First-principles data

rev-vdW-DF2 gives CN-covered Mo(111) (A = 1.2 nm²) (remark: the surface itself rearranges; at best metastable in rev-vdW-DF2; a forced packing, past saturation; lies above a mixture of thinner and denser layers in rev-vdW-DF2) a mean formation energy per adsorbate at 16.6 per nm², referenced to CH4(g), NH3(g) and H2(g) of 2.20 eV.

RPBE//rev-vdW-DF2 predicts that the CH* adlayer on C49-TiSi2(021) (Si termination, a < c < b) (A = 1.36 nm²) (remark: not checked against measurements) has an average formation energy per adsorbed species at 0.7 per square nanometre, relative to CH4 and H2 in the gas phase of 1.05 eV, an average formation energy per adsorbed species at 2.2 per square nanometre, relative to CH4 and H2 in the gas phase of 1.00 eV, an average formation energy per adsorbed species at 3.7 per square nanometre, relative to CH4 and H2 in the gas phase of 1.00 eV, an average formation energy per adsorbed species at 4.4 per square nanometre, relative to CH4 and H2 in the gas phase of 1.18 eV, an average formation energy per adsorbed species at 5.9 per square nanometre, relative to CH4 and H2 in the gas phase of 1.44 eV and an average formation energy per adsorbed species at 7.4 per square nanometre, relative to CH4 and H2 in the gas phase of 1.62 eV.